Calculated properties

RhCoAl2 (space group Fm-3m), (1 1 0)-oriented surface, thickness t = 8.2 Å / WC (remark: doubtful: it includes the strain energy of another functional's geometry) / surface energy: 2.17 J m-2
IGZO (space group R3m), (11-20)-oriented surface, thickness t = 6.6 Å / PBEsol / surface energy: 1.09 J m-2
ZrMoN2 (space group Pnma), (0 1 0)-oriented surface, thickness t = 7.6 Å / LDA (remark: doubtful: it includes the strain energy of another functional's geometry) / surface energy: 2.80 J m-2
Mg4Pd3Au (space group R-3m), (11-20)-oriented surface, thickness t = 11.2 Å / LDA (remark: doubtful: it includes the strain energy of another functional's geometry) / surface energy: 1.40 J m-2
RhPt2B (space group Pmmn), (100) surface, 8.3 Å film / r2SCAN+SOC (remark: doubtful: it includes the strain energy of another functional's geometry) / surface energy: 2.01 J m-2
HfTi2C2N (space group P3m1), (11-20)-oriented surface, thickness t = 6.2 Å / PET-OMat-S (machine-learned potential) / surface energy: 3.00 J m-2
Pd2CuSn4 (space group R-3m), (10-11)-oriented surface, thickness t = 3.7 Å / PBEsol / surface energy: 0.79 J m-2
YTaN2O (space group Pnma), (1 0 0)-oriented surface, thickness t = 8.5 Å / HSE06 / surface energy: 1.71 J m-2
Mg2ZnS2Se (space group Cmc21), (1 1 0)-oriented surface, thickness t = 6.0 Å / HISS (remark: doubtful: it includes the strain energy of another functional's geometry) / surface energy: 0.52 J m-2
In3P2As (space group C2), (100) surface, 18.9 Å film / r2SCAN / surface energy: 0.69 J m-2
AgVF6 (space group C2/m), (1 0 0)-oriented surface, thickness t = 11.8 Å / HSEsol+SOC (remark: doubtful: it includes the strain energy of another functional's geometry) / surface energy: 0.07 J m-2
Sc2ZnAl2 (space group P4/mbm), (1 0 0)-oriented surface, thickness t = 6.5 Å / PBEsol / surface energy: 1.57 J m-2
Zr2Ti3Ge4 (space group P21/c), (010) surface, 3.4 Å film / HSEsol (remark: doubtful: it includes the strain energy of another functional's geometry) / surface energy: 2.34 J m-2
Ir8Cu (space group I4/mmm), (1 0 0)-oriented surface, thickness t = 16.2 Å / LDA (remark: doubtful: it includes the strain energy of another functional's geometry) / surface energy: 4.00 J m-2
ordered GaP0.2As0.6Sb0.2 (space group R3m), (11-20)-oriented surface, thickness t = 4.0 Å / PBEsol / surface energy: 0.52 J m-2
Tl4InI5 (space group Immm), (010) surface, 10.3 Å film / HSE06 / surface energy: 0.07 J m-2